LDA predicts that Zr2VN3 [P-3m1] (in the Zr2NbN3 lattice) has a magnetic moment of 0.00 μB/atom.
PBE gives MgNiO2 [C2/m] ((001) biaxial strain, ε = +0.75%) (remark: doubtful) a largest Mg–ligand distance in the first coordination shell of 2.130 angstrom and a lattice strain Δd/d_0 of the (001) planes of -0.491 %.